Computed values

compound, space group, case, method, remark, result
gas-phase reaction CH3N(CH3)CH2CHNCH3 → HN(CH3)2 + CH2CHNCH2, -, -, ωB97M(2)//PBE0-D3(BJ), not checked against measurements, reaction enthalpy at 298 K 86.5 kJ/mol
wurtzite beryllium oxide, -, zinc interstitial (Znᵢ), G0W0@r2SCAN + r2SCAN relaxation energies, a lower state may be missing; an unsure finite-size correction; the host's gap may be too narrow; not converged with the cell's size; not checked against measurements, transition level above valence band (-2/-3) 9.94 eV; transition level above valence band (-3/-4) 9.87 eV
first intermediate (INT1) of H₃PO₄-promoted hydrolytic Si–N scission in the SiN_x model cluster Si(NH₂)₂(OH)-N(SiH₃)₂ in water, -, "3 further explicit waters, etchant at 1 mol/L, associative path; at this point: adduct", ωB97M-V/SMD//B3LYP-D4, -, Si-N Wiberg bond order (bond to the leaving group) 0.66; intrinsic atomic orbital charge on the central Si 1.75 e; intrinsic atomic orbital charge on the leaving N -1.34 e
CuAl, C2/m, β = 125°, PBEsol + defect scattering theory, not checked against measurements, "residual resistivity per at.% of excess Cu (dilute limit, with Cu on Al's site as the compensating defect, at the 2d Al site) 2.68 μΩ cm"
NO adsorbed on the hydroxylated anatase TiO₂ (001) surface (4.7 terminal OH nm⁻²), -, molecularly adsorbed at 0.78 per nm², ωB97M-V//r2SCAN+rVV10, not checked against measurements; the real surface's reconstruction is left out, adsorption energy (negative if bound) -0.19 eV
gas-phase electron-impact dissociative ionization e + CH₂ClI → CHClI⁺ + H + 2e, -, -, CCSD(T)//ωB97X-D3(BJ), -, thermochemical threshold energy at 0 K 12.05 eV
clean Mo(110) surface, -, "benzaldehyde adsorbed, simulation cell cross-section 1.12 nm²", r2SCAN+rVV10, -, shortest distance from the molecule's O to the surface's Mo 1.98 Å; shortest distance from the molecule's C to the surface's Mo 2.17 Å; elongation of the molecule's most stretched O-C bond on adsorption 12 %; net Bader charge of the adsorbed molecule -1.69 e
monoclinic hafnium oxide, -, "ruthenium interstitial (Ruᵢ), total magnetic moment 0 μB for q = 0 and 1 μB for q = -1, metastable configuration at q = -1", r²SCAN, one charge is never the lowest (negative U); such energies were too low in their lab check, vertical photoionization energy (electron release from charge -1) 0.52 eV
platinum in place of an tantalum atom in amorphous Ta₄N₅, -, mean value over the sites sampled, r²SCAN, not checked against measurements; a learned potential made the glass, substitution energy (against bulk Pt and bulk Ta) 2.08 eV
α-cristobalite SiO2(101) with 4.9 single silanols per nm², -, "N atom (in C10H31N5Ta; bonded to 2 C and Ta; one of 4 alike) of reacted Ta(NMe2)5 (turned into C10H31N5Ta (with H from the slab, on O)), coverage 0.61 per nm²", r2SCAN+rVV10, other products may be lower, bond length N-C 1.45 Å; bond length N-Ta 2.04 Å; height above the adsorbate-free surface's top heavy atom 3.9 Å
one Ti atom on free-standing graphene with a trivacancy, -, -, HSE06+rVV10 on r2SCAN+rVV10 geometries, the same calculation in r2SCAN+rVV10 missed its lab check, "binding energy (at its deepest site, against the free atom, positive if bound) 7.98 eV; energy relative to an adatom on the pristine sheet (at its deepest site) -6.63 eV"
gaseous CF3CF=CH2, -, "name: 2,3,3,3-tetrafluoropropene", ωB97M-V//ωB97X-D3(BJ), -, C 2p share of the orbital emptied by vertical ionization 77 %; F 2p share of the orbital emptied by vertical ionization 18 %; share of the orbital emptied by vertical ionization that lies outside the free atoms' occupied shells 5 %; root-mean-square radius of the orbital emptied by vertical ionization 1.4 Å